DFT results

compound & symmetry & system & method & result \\
\hline
O7V2Y2 & P-1, #2 & at T = 600 K & r2SCAN+U & cubic force at classical thermal amplitudes (% of harmonic) 23; % of heat-carrying phonon scattering from 4ph processes 12; percentage of κ_lat carried by phonon coherences 18 \\
Al3B4LaO12 & R32, #155 & - & r2SCAN & La-projected mean phonon frequency 139 cm^-1; Al-projected mean phonon frequency 407 cm^-1; B-projected mean phonon frequency 911 cm^-1; O-projected mean phonon frequency 542 cm^-1 \\
Pd2SbY & Fm-3m, #225 & conduction-band electrons & HSE06 + spin-orbit coupling & thermopower S with 1e+18 carriers/cm³ at 900 K -15 μV K⁻¹; thermopower S with 1e+19 carriers/cm³ at 900 K -15 μV K⁻¹; thermopower S with 1e+20 carriers/cm³ at 900 K -16 μV K⁻¹; thermopower S with 1e+21 carriers/cm³ at 900 K -20 μV K⁻¹ \\
CaCl2-type O2Pt & - & holes & HSE06 + spin-orbit coupling & thermopower S with 1e+18 carriers/cm³ at 900 K 861 μV K⁻¹; thermopower S with 1e+19 carriers/cm³ at 900 K 663 μV K⁻¹; thermopower S with 1e+20 carriers/cm³ at 900 K 465 μV K⁻¹; thermopower S with 1e+21 carriers/cm³ at 900 K 268 μV K⁻¹ \\
Bi2STe2 & P2_1/m, #11 & holes & HSE06 + spin-orbit coupling & thermopower S with 1e+18 carriers/cm³ at 600 K -189 μV K⁻¹; thermopower S with 1e+19 carriers/cm³ at 600 K -126 μV K⁻¹; thermopower S with 1e+20 carriers/cm³ at 600 K 230 μV K⁻¹; thermopower S with 1e+21 carriers/cm³ at 600 K 99 μV K⁻¹ \\
Ca2BN2Cl & Pnma & at 600 K & r2SCAN & median mean free path (MFP) of heat-conducting phonons 6.6 nm; v_median of heat-carrying phonons 2.8 km s⁻¹; median τ of heat-carrying phonons 2.6 ps \\
B9Rb4S9 & P-1, #2 & - & r2SCAN & band center of the strongest IR absorption 934 cm^-1; intensity of the strongest IR band 743 km/mol; total IR intensity 4613 km/mol; largest ωLO among the polar modes 1018 cm^-1 \\
CuS3Ta & Pnma, #62 & - & r2SCAN & √⟨u²⟩ per Cartesian component for Cu at 298 K 0.101 Å; √⟨u²⟩ per Cartesian component for Ta at 298 K 0.082 Å; √⟨u²⟩ per Cartesian component for S at 298 K 0.088 Å \\